Calculated properties

- TaNi2(110)/SrMg2As2(0001): r2SCAN+rVV10 (remark: this method failed a lab check: work of separation) separation work 2.34 J m⁻²
- Ru(0001) on LaAlO3(10−14) (rhombohedral perovskite structure): r2SCAN+rVV10 (remark: this method failed a lab check: a work of adhesion's change between two substrates) ideal work of separation (W_sep) 1.47 J m⁻², interfacial work of adhesion (bounded above by 2γ of the metal) 1.47 J m⁻², contact angle (CA) 123 °
- Ta5B6(111)/Ta2B(211): r2SCAN+rVV10 separation work 4.62 J m⁻², closest atomic contact across the interface 2.14 Å, contact potential difference Φ(Ta5B6) − Φ(Ta2B) -0.115 eV
- Cr(110)/Li2O(111): r2SCAN+rVV10 (remark: this method failed a lab check: a work of adhesion's change between two substrates) ideal work of separation (W_sep) 0.590 J m⁻², interfacial work of adhesion (bounded above by 2γ of the metal) 0.588 J m⁻², contact angle (CA) 144 °
- AlWO4(20-1)/CuInSe2(101): r2SCAN+rVV10 separation work 0.775 J m⁻², closest atomic contact across the interface 2.25 Å, interfacial dipole 0.351 eV
- Cu(001)/Nb2C(0001): r2SCAN+rVV10 ideal work of separation (W_sep) 4.14 J m⁻², interfacial work of adhesion (bounded above by 2γ of the metal) 4.04 J m⁻², contact angle (CA) 0 °, separation between the metal and substrate slabs 2.20 Å
- ScAl3(111)/CoSi2(111): r2SCAN+rVV10 separation work 2.68 J m⁻², closest atomic contact across the interface 2.47 Å, contact potential difference Φ(ScAl3) − Φ(CoSi2) -0.840 eV
- TiC(100)/YPt3(100): r2SCAN+rVV10 separation work 3.33 J m⁻², closest atomic contact across the interface 2.03 Å, contact potential difference Φ(TiC) − Φ(YPt3) -0.819 eV
- Nb(111)/Al2Ge2O7(100): r2SCAN+rVV10 (remark: this method failed a lab check: work of separation) separation work 3.07 J m⁻²
- I41/amd Sn(100) on I4/m Ti5Te4(110), fit 2: r2SCAN+rVV10 separation work 0.775 J m⁻², closest atomic contact across the interface 2.94 Å, contact potential difference Φ(Sn) − Φ(Ti5Te4) 0.121 eV
- ScAlCO(11-20)/NiF2(100): r2SCAN+rVV10 separation work 2.84 J m⁻², closest atomic contact across the interface 1.76 Å, interfacial dipole -2.28 eV
- Sn(100)/LaOBr(001): r2SCAN+rVV10 (remark: this method failed a lab check: a work of adhesion's change between two substrates) ideal work of separation (W_sep) 0.290 J m⁻²
- SrZnF4(001)/MgS(100): r2SCAN+rVV10 separation work 1.30 J m⁻², closest atomic contact across the interface 1.96 Å, interfacial dipole 0.728 eV
- hexagonal La(0001)/V(111): r2SCAN+rVV10 separation work 3.06 J m⁻², closest atomic contact across the interface 2.60 Å, contact potential difference Φ(La) − Φ(V) -0.503 eV
- Au(110)/BiCuS2(001): r2SCAN+rVV10 (remark: this method failed a lab check: work of separation) separation work 1.02 J m⁻²
- Pnma Ni2Si(001) on Pnma MoO3(100): r2SCAN+rVV10 (remark: this method failed a lab check: work of separation) separation work 1.55 J m⁻²
- Fm-3m GeTe(111) on P21/c Ba2Bi2O5(10-1): r2SCAN+rVV10 separation work 0.759 J m⁻², closest atomic contact across the interface 1.92 Å, interfacial dipole 2.32 eV
- TiGe2(001)/PtSn(10-11): r2SCAN+rVV10 separation work 2.52 J m⁻², closest atomic contact across the interface 2.38 Å, contact potential difference Φ(TiGe2) − Φ(PtSn) -0.546 eV
- YVO4(100)/RbHoS2(0001): r2SCAN+rVV10 separation work 0.314 J m⁻², closest atomic contact across the interface 2.91 Å, interfacial dipole 2.86 eV
- Fm-3m ScS(100) on P-3m1 ZrSe2(0001): r2SCAN+rVV10 (remark: this method failed a lab check: work of separation) separation work 0.782 J m⁻²
- ScPt3(100)/Cu(111), coincidence cell 2: r2SCAN+rVV10 separation work 3.61 J m⁻², closest atomic contact across the interface 2.42 Å, contact potential difference Φ(ScPt3) − Φ(Cu) 0.360 eV
- hexagonal GaN(11-20)/TiO2(101) (I4_1/amd), coincidence cell 2: r2SCAN+rVV10 separation work 0.875 J m⁻², closest atomic contact across the interface 1.92 Å, interfacial dipole 0.187 eV
- AgScO2(0001)/PtF4(100), coincidence cell 2: r2SCAN+rVV10 separation work 1.37 J m⁻², closest atomic contact across the interface 2.22 Å, interfacial dipole -5.79 eV
- Mo5Si3(110)/AgCoO2(0001): r2SCAN+rVV10 (remark: this method failed a lab check: work of separation) separation work 2.56 J m⁻²
- Cmcm TiSi2(010) on Pnma GeS(001): r2SCAN+rVV10 (remark: this method failed a lab check: work of separation) separation work 1.98 J m⁻²
- R3c Ag3AsSe3(11-20) on P-3m1 BaMg2P2(10-11), fit 2: r2SCAN+rVV10 separation work 0.869 J m⁻², closest atomic contact across the interface 2.44 Å, interfacial dipole 1.49 eV
- SrO(100)/ZnTiO3(10-14), coincidence cell 2: r2SCAN+rVV10 separation work 0.792 J m⁻², closest atomic contact across the interface 1.83 Å, interfacial dipole -1.66 eV
- ScGe(010)/NiAl(110): r2SCAN+rVV10 separation work 2.37 J m⁻², closest atomic contact across the interface 2.51 Å, contact potential difference Φ(ScGe) − Φ(NiAl) -2.01 eV
- Pb(111)/anatase-structured TiO2(001): r2SCAN+rVV10 (remark: this method failed a lab check: a work of adhesion's change between two substrates) ideal work of separation (W_sep) 0.500 J m⁻², interfacial work of adhesion (bounded above by 2γ of the metal) 0.499 J m⁻², contact angle (CA) 85.9 °
- P-62m NaO(10-10) on C2/m Ga2O3(100): r2SCAN+rVV10 separation work 1.31 J m⁻², closest atomic contact across the interface 2.01 Å, interfacial dipole -2.06 eV
- LuPS4 bilayer: r2SCAN+rVV10 (remark: this method failed a lab check: work of separation) interfacial work of separation 0.227 J m⁻²
- Pm-3m CoGa(110) on Fm-3m K2O(110), fit 3: r2SCAN+rVV10 (remark: this method failed a lab check: work of separation) separation work 1.02 J m⁻²